Calculations on n-type carriers in Ga₅As₂PS₃ (space group Pmm2, #25) with HSE06 with spin–orbit coupling yield a thermoelectric power (TEP) at 300 K with doping of 1e+18 per cubic centimetre of -306 μV/K, a thermoelectric power (TEP) at 300 K with doping of 1e+19 per cubic centimetre of -149 μV/K and a thermoelectric power (TEP) at 300 K with doping of 1e+20 per cubic centimetre of -57 μV/K.
Calculations on holes in InAl(BO3)2 (space group R-3) with r²SCAN with spin–orbit coupling yield a thermoelectric power (TEP) at 300 K with doping of 1e+18 per cubic centimetre of 779 μV/K, a thermoelectric power (TEP) at 300 K with doping of 1e+19 per cubic centimetre of 581 μV/K, a thermoelectric power (TEP) at 300 K with doping of 1e+20 per cubic centimetre of 384 μV/K and a thermoelectric power (TEP) at 300 K with doping of 1e+21 per cubic centimetre of 201 μV/K.
With r²SCAN with spin–orbit coupling, we obtain for positive charge carriers (holes) in corundum-type Tm₂S₃ a thermoelectric power (TEP) at 300 K with doping of 1e+18 per cubic centimetre of 536 μV/K, a thermoelectric power (TEP) at 300 K with doping of 1e+19 per cubic centimetre of 342 μV/K, a thermoelectric power (TEP) at 300 K with doping of 1e+20 per cubic centimetre of 173 μV/K and a thermoelectric power (TEP) at 300 K with doping of 1e+21 per cubic centimetre of 75 μV/K.
With r²SCAN with spin–orbit coupling, we obtain for n-type carriers in LaSb₃O₉ (space group Cmcm, #63) a thermoelectric power (TEP) at 300 K with doping of 1e+18 per cubic centimetre of -366 μV/K, a thermoelectric power (TEP) at 300 K with doping of 1e+19 per cubic centimetre of -179 μV/K and a thermoelectric power (TEP) at 300 K with doping of 1e+20 per cubic centimetre of -55 μV/K.
With r²SCAN with spin–orbit coupling, we obtain for positive charge carriers (holes) in beta-LiAg (space group Pm3̄m, #221) (remark: The undoped crystal's own electrons and holes change the coefficient by 10 μV/K or more up to 10²⁰ per cm³ at 300 K, up to 10²¹ at 600 K and up to 10²¹ at 900 K, and the second set's often at heavier doping and lower temperature too. Those values, of which some even have their sign reversed, hang on the overlap, and on giving electrons and holes the same relaxation time. r2SCAN can close a real gap. HSE06 gives these bands no gap) a thermoelectric power (TEP) at 300 K with doping of 1e+18 per cubic centimetre of -3 μV/K, a thermoelectric power (TEP) at 300 K with doping of 1e+19 per cubic centimetre of -3 μV/K, a thermoelectric power (TEP) at 300 K with doping of 1e+20 per cubic centimetre of -3 μV/K and a thermoelectric power (TEP) at 300 K with doping of 1e+21 per cubic centimetre of -3 μV/K.
With r²SCAN with spin–orbit coupling, we obtain for positive charge carriers (holes) in Nb₃TeI₇ (space group P3m1, #156) (remark: The undoped crystal's own electrons and holes change the coefficient by 10 μV/K or more up to 10¹⁹ per cm³ at 600 K and up to 10²⁰ at 900 K, and the second set's often at heavier doping and lower temperature too. Those values, of which some even have their sign reversed, hang on the gap, and on giving electrons and holes the same relaxation time. r2SCAN usually makes a gap too narrow. HSE06 gives these bands a gap of 1.08 eV) a thermoelectric power (TEP) at 300 K with doping of 1e+18 per cubic centimetre of 617 μV/K, a thermoelectric power (TEP) at 300 K with doping of 1e+19 per cubic centimetre of 422 μV/K, a thermoelectric power (TEP) at 300 K with doping of 1e+20 per cubic centimetre of 246 μV/K and a thermoelectric power (TEP) at 300 K with doping of 1e+21 per cubic centimetre of 118 μV/K.
With r²SCAN with spin–orbit coupling, we obtain for holes in Al11O15N (space group P1) a thermoelectric power (TEP) at 300 K with doping of 1e+18 per cubic centimetre of 715 μV/K, a thermoelectric power (TEP) at 300 K with doping of 1e+19 per cubic centimetre of 517 μV/K, a thermoelectric power (TEP) at 300 K with doping of 1e+20 per cubic centimetre of 319 μV/K and a thermoelectric power (TEP) at 300 K with doping of 1e+21 per cubic centimetre of 128 μV/K.
With HSE06 with spin–orbit coupling, we obtain for holes in Ag2IF·H2O (space group P21) a thermoelectric power (TEP) at 300 K with doping of 1e+18 per cubic centimetre of 527 μV/K, a thermoelectric power (TEP) at 300 K with doping of 1e+19 per cubic centimetre of 330 μV/K, a thermoelectric power (TEP) at 300 K with doping of 1e+20 per cubic centimetre of 150 μV/K and a thermoelectric power (TEP) at 300 K with doping of 1e+21 per cubic centimetre of 28 μV/K.